Computed values

RhCoSc2 (space group #123) by r²SCAN with spin–orbit coupling -> orbital moment μL of Sc for spins parallel to the c axis -0.007 Bohr magnetons, mL(Rh) with spins along the a direction 0.007 Bohr magnetons
Pt7MnSr2P3 (space group #119) by r²SCAN with spin–orbit coupling -> orbital moment μL of Mn for spins parallel to the c axis 0.027 Bohr magnetons, mL(Mn) with spins along the a direction 0.023 Bohr magnetons
PtNiFeMo (space group #119) by r²SCAN with spin–orbit coupling -> μ_orb of Ni (spins ∥ [110]) 0.002 Bohr magnetons, μ_orb of Pt (spins ∥ [110]) 0.006 Bohr magnetons
IrCoCaP2 (space group #119) by r²SCAN with spin–orbit coupling -> orbital moment μL of Co for spins parallel to the c axis 0.025 Bohr magnetons, μ_orb of Co (spins ∥ [1 −1 0]) 0.013 Bohr magnetons